DFT results

[r²SCAN on HSE06 geometries] monoclinic ZrO2, defect pair of chlorine on the oxygen site and gallium on the zirconium site, charge +1, spin 1/2, on the O site with 3 Zr at a mean 2.09 Å, about C1 symmetry, nucleus: Zr with 7 O at 2.05 to 2.30 Å, 2.05 Å from the atom with the most spin (remark: this charge is never the stable one; the isotropic part lacks core polarization; in a test radical the isotropic part was over 25% off the all-electron value): axial ⁹¹Zr hyperfine coupling b (A∥ = a + 2b) = -0.63 MHz
[DD-PBE0 on HSE06 geometries] ordered Hf0.5Zr0.5O2 [Pc], defect pair of yttrium on the hafnium site and hydrogen at an interstitial site, polar orthorhombic phase, Hf and Zr in alternate (001) planes, charge +1, spin 1/2, about C1 symmetry, nucleus: Zr with 7 O at 2.09 to 2.27 Å, 2.11 Å from the atom with the most spin (remark: the isotropic part lacks core polarization): axial ⁹¹Zr hyperfine coupling b (A∥ = a + 2b) = 0.34 MHz